DFT results

compound	case	theory	remark	result
gaseous PhCF3	name: trifluoromethylbenzene	ωB97M-V//ωB97X-D3(BJ)	-	change in the cation's energy on relaxing from the neutral's geometry -0.18 eV
gaseous TaCl2Br3	name: tribromodichlorotantalum	ωB97M-V//ωB97X-D3(BJ)	-	change in the cation's energy on relaxing from the neutral's geometry (the cation is rearranged) -0.97 eV; change in the anion's energy on relaxing from the neutral's geometry -0.24 eV
gaseous ZnEt(OSiMe3)	name: ethyl(trimethylsiloxo)zinc	ωB97M-V//ωB97X-D3(BJ)	-	change in the cation's energy on relaxing from the neutral's geometry -0.77 eV
gaseous FeS	name: iron monosulfide	ωB97M-V//ωB97X-D3(BJ)	a ground state's spin is unsure	change in the cation's energy on relaxing from the neutral's geometry 0.00 eV; change in the anion's energy on relaxing from the neutral's geometry -0.13 eV
gaseous TaCl5(SMe2)	name: pentachloro(dimethyl sulfide)tantalum	ωB97M-V//ωB97X-D3(BJ)	DFT may falsely share the charge between the ion's pieces	change in the cation's energy on relaxing from the neutral's geometry (the cation is in loosely held pieces) -1.07 eV
gaseous GaMe(iPr)	name: isopropyl(methyl)gallium	ωB97M-V//ωB97X-D3(BJ)	-	change in the cation's energy on relaxing from the neutral's geometry -1.05 eV; change in the anion's energy on relaxing from the neutral's geometry -0.36 eV
gaseous ZnCl2(SMe2)	name: dichloro(dimethyl sulfide)zinc	ωB97M-V//ωB97X-D3(BJ)	-	change in the cation's energy on relaxing from the neutral's geometry (the cation is in loosely held pieces) -0.96 eV
gaseous IO2	name: iodine dioxide	ωB97M-V//ωB97X-D3(BJ)	spin-contaminated	change in the cation's energy on relaxing from the neutral's geometry -0.01 eV
gaseous BBr2(SH)	name: dibromo(sulfanyl)borane	ωB97M-V//ωB97X-D3(BJ)	-	change in the cation's energy on relaxing from the neutral's geometry -0.36 eV
gaseous Mg(OEt)	name: ethoxomagnesium	ωB97M-V//ωB97X-D3(BJ)	-	change in the cation's energy on relaxing from the neutral's geometry -0.13 eV; change in the anion's energy on relaxing from the neutral's geometry -0.08 eV
gaseous Sn(NHMe)4	name: tetrakis(methylamido)tin	ωB97M-V//ωB97X-D3(BJ)	-	change in the cation's energy on relaxing from the neutral's geometry -0.69 eV
gaseous Mg(NEt2)(OH)	name: (diethylamido)(hydroxo)magnesium	ωB97M-V//ωB97X-D3(BJ)	-	change in the cation's energy on relaxing from the neutral's geometry -0.22 eV
gaseous AlH(NH2)	name: amidohydridoaluminium	ωB97M-V//ωB97X-D3(BJ)	-	change in the cation's energy on relaxing from the neutral's geometry -0.90 eV; change in the anion's energy on relaxing from the neutral's geometry -0.30 eV
gaseous GeMe3(OiPr)	name: isopropoxytrimethylgermane	ωB97M-V//ωB97X-D3(BJ)	-	change in the cation's energy on relaxing from the neutral's geometry -0.43 eV
gaseous GaH2(OH2)	name: aquadihydridogallium	ωB97M-V//ωB97X-D3(BJ)	-	change in the cation's energy on relaxing from the neutral's geometry -1.37 eV; change in the anion's energy on relaxing from the neutral's geometry (the anion is in loosely held pieces) -1.09 eV
gaseous NbO(OMe)	name: methoxooxoniobium	ωB97M-V//ωB97X-D3(BJ)	-	change in the cation's energy on relaxing from the neutral's geometry -0.24 eV
gaseous SiF3(OEt)	name: ethoxytrifluorosilane	ωB97M-V//ωB97X-D3(BJ)	-	change in the cation's energy on relaxing from the neutral's geometry -0.81 eV
gaseous CdBr2	name: cadmium dibromide	ωB97M-V//ωB97X-D3(BJ)	-	change in the cation's energy on relaxing from the neutral's geometry -0.15 eV; change in the anion's energy on relaxing from the neutral's geometry -0.92 eV
gaseous Nb(NH2)4	name: tetraamidoniobium	ωB97M-V//ωB97X-D3(BJ)	-	change in the cation's energy on relaxing from the neutral's geometry -0.68 eV
gaseous Sb(NH2)2	name: diamidoantimony	ωB97M-V//ωB97X-D3(BJ)	-	change in the cation's energy on relaxing from the neutral's geometry -0.55 eV; change in the anion's energy on relaxing from the neutral's geometry -0.58 eV
gaseous Ir(OH)	name: hydroxoiridium	ωB97M-V//ωB97X-D3(BJ)	not a one-electron transition, so may not be a spectrum's first strong band	change in the cation's energy on relaxing from the neutral's geometry -0.05 eV
gaseous Al(iBu)Cl2	name: dichloro(isobutyl)aluminium	ωB97M-V//ωB97X-D3(BJ)	-	change in the cation's energy on relaxing from the neutral's geometry -0.93 eV
gaseous InMe(NH2)	name: amido(methyl)indium	ωB97M-V//ωB97X-D3(BJ)	-	change in the cation's energy on relaxing from the neutral's geometry -1.17 eV
gaseous W(PF3)2	name: bis(trifluorophosphine)tungsten	ωB97M-V//ωB97X-D3(BJ)	a ground state's spin is unsure	change in the cation's energy on relaxing from the neutral's geometry -0.67 eV
gaseous InH2(PH3)	name: dihydrido(phosphine)indium	ωB97M-V//ωB97X-D3(BJ)	-	change in the cation's energy on relaxing from the neutral's geometry -0.89 eV; change in the anion's energy on relaxing from the neutral's geometry -0.51 eV
gaseous CI4	name: tetraiodomethane	ωB97M-V//ωB97X-D3(BJ)	-	change in the cation's energy on relaxing from the neutral's geometry (the cation is rearranged) -0.26 eV; change in the anion's energy on relaxing from the neutral's geometry -0.53 eV
gaseous WSCl3	name: trichlorosulfidotungsten	ωB97M-V//ωB97X-D3(BJ)	-	change in the cation's energy on relaxing from the neutral's geometry -0.33 eV; change in the anion's energy on relaxing from the neutral's geometry -0.30 eV
gaseous CrO2F2	name: difluorodioxochromium	ωB97M-V//ωB97X-D3(BJ)	spin-contaminated	change in the cation's energy on relaxing from the neutral's geometry -0.37 eV
gaseous Hf(NCO)4	name: tetrakis(isocyanato)hafnium	ωB97M-V//ωB97X-D3(BJ)	-	change in the cation's energy on relaxing from the neutral's geometry -0.39 eV; change in the anion's energy on relaxing from the neutral's geometry -0.61 eV
gaseous SiI(OMe)2	name: iododimethoxosilicon	ωB97M-V//ωB97X-D3(BJ)	-	change in the cation's energy on relaxing from the neutral's geometry -1.35 eV; change in the anion's energy on relaxing from the neutral's geometry -1.14 eV
gaseous WCl2(OH)	name: dichloro(hydroxo)tungsten	ωB97M-V//ωB97X-D3(BJ)	a ground state's spin is unsure	change in the cation's energy on relaxing from the neutral's geometry -0.66 eV; change in the anion's energy on relaxing from the neutral's geometry -0.08 eV
gaseous AlOF2	name: difluorooxoaluminium	ωB97M-V//ωB97X-D3(BJ)	-	change in the cation's energy on relaxing from the neutral's geometry -0.90 eV; change in the anion's energy on relaxing from the neutral's geometry -0.46 eV